Simulation summary

Q: What does r2SCAN+rVV10//rev-vdW-DF2 give for SiH₃OC(CF₃)(CHC(CF₃)(O))* → hfac* + SiH₃* on Ir(211) (hfac: hexafluoroacetylacetonate) (remark: the same calculation in rev-vdW-DF2 missed its lab check; it probably has a faster way to split; only an estimate, as no saddle converged; a reactant or product has no intact minimum; further bonds break past the saddle)?
A: The activation barrier from the adsorbed reactant is 0.27 eV and the energy of the transition state relative to the gas-phase reactant is -3.02 eV.